At the r²SCAN+rVV10 level, Ca2NiGa in R3m shows a partial DOS of Ca 3d states at E_F per eV and Ca atom of 0.46, a partial DOS of Ni 3d states at E_F per eV and Ni atom of 0.55, a partial DOS of Ga 4s states at E_F per eV and Ga atom of 0.053 and a partial DOS of Ga 4p states at E_F per eV and Ga atom of 1.08.
According to r²SCAN, tetragonal intermetallic MgAg2 in I4/mmm has a partial DOS of Ag 4d states at E_F per eV and Ag atom of 0.029.
At the r²SCAN level, V2Rh in C2/m shows a partial DOS of V 3d states at E_F per eV and V atom of 0.81 and a partial DOS of Rh 4d states at E_F per eV and Rh atom of 0.58.
According to r²SCAN, PdAgGa3 in C2/m has a partial DOS of Pd 4d states at E_F per eV and Pd atom of 0.18, a partial DOS of Ag 4d states at E_F per eV and Ag atom of 0.056, a partial DOS of Ga 4s states at E_F per eV and Ga atom of 0.11 and a partial DOS of Ga 4p states at E_F per eV and Ga atom of 0.24.